Simulation summary

Calculations on NbW2 (space group P-3m1) with DFT (r2SCAN) yield a width of the photon-energy range with hyperbolic dispersion of 0.00 eV and an average imaginary part of the interband relative permittivity (800–2500 nm) of 31.

With r2SCAN+rVV10, we obtain for ZnAcKS3 (space group P21/m) a cell volume per atom of 29.0 Å^3/atom.

With DFT (r2SCAN), we obtain for Sr8Au2Zn (space group C2/m) a calculated bandgap of 0.00 eV.

Calculations on Pb2TlPd3Ca3 (space group Amm2) with DFT (r2SCAN) yield a per-atom electron population of the occupied Pd(4d) states of 9.5, a barycentre of the filled part of the Pd 4d band referenced to the Fermi energy of -2.92 eV, a per-atom electron population of the occupied Tl(6s) states of 1.6, a barycentre of the filled part of the Tl 6s band referenced to the Fermi energy of -6.71 eV, a per-atom electron population of the occupied Tl(6p) states of 2.4 and a barycentre of the filled part of the Tl 6p band referenced to the Fermi energy of -2.08 eV.

Calculations on Cu6HfSc (space group Pmm2) with DFT (r2SCAN) (remark: metallic, and in good metals electrons carry most of the heat) yield a B/G of 3.22, a longitudinal wave speed cL of 4.61 km s⁻¹, a transverse speed of sound of 2.16 km s⁻¹, a mean sound speed of 2.43 km s⁻¹, a TD of 301 K and a lower limit of lattice thermal conductivity of 0.86 W/m-K.

With DFT (r2SCAN), we obtain for Cu2CdO3 (space group Pmmn) a DOS effective mass md* of the conduction band of 7.2 mₑ, an electron effective density of states (Nc) at 300 K of 4.8e+20 cm⁻³, a separation between the lowest conduction band and the next one of the same spin of 0.00 eV, a hole effective mass mh* of 1.3 mₑ, a mh* (DOS) of 8.8 mₑ and a 300 K effective density of valence-band states NV of 6.6e+20 cm⁻³.

Calculations on Ca3La3B5O15 (space group P63mc) with hybrid DFT (HSE06) yield a calculated bandgap of 6.54 eV.

With DFT (r2SCAN), we obtain for SnPd2 (space group P63/mmc) an unscreened Drude plasma energy of 6.46 eV, a minimum unscreened plasma energy over polarizations of 5.23 eV, a lowest plasmon energy ħω_pl of 11.89 eV, a −ε1/ε2 at 633 nm of 0.54, an absorptance averaged over the solar spectrum in the opaque limit of 37 % and a daylight transmission at 10 nm thickness of 37 %.

Calculations on La5C2Cl9 (space group P-1) with r2SCAN+SOC yield a hole-band spin splitting of 0.00 meV, a linear-in-k valence-band spin-splitting parameter of 0.00 eV Å, a spin-splitting energy ΔE (CB) of 0.00 meV and a spin-splitting coefficient αCB of 0.00 eV Å.

Calculations on C12H14I2N2O8 (space group P-1) with hybrid DFT (HSE06) yield a calculated minimum direct band gap of 4.68 eV, a calculated energy gap including spin-orbit interaction of 4.63 eV and a calculated direct band gap with SOC of 4.68 eV.

Calculations on BiSc4Sb2Se (space group P2/m) with DFT (r2SCAN) yield a stiffness coefficient c11 of 125 GPa, a stiffness coefficient c12 of 38.3 GPa, a stiffness coefficient c13 of 49.7 GPa, a stiffness coefficient c22 of 124 GPa, a stiffness coefficient c23 of 50.1 GPa and a stiffness coefficient c33 of 114 GPa.

With DFT (r2SCAN), we obtain for the 99Ru Mössbauer spectrum of InIrRuSc (space group Pmmm) a ruthenium isomer shift referenced to metallic ruthenium of -0.54 mm/s, a quadrupole coupling eQV_zz at the Ru site of 0.25 mm/s, a principal component of the electric field gradient at the ruthenium site of 3.21 ×10²¹ V/m² and a ruthenium electric field gradient (EFG) asymmetry parameter of 0.46.